When RuMoP (P-62m) is calculated with PBE (remark: doubtful: it includes the strain energy of another functional's geometry), the formation enthalpy is -0.2 eV per atom.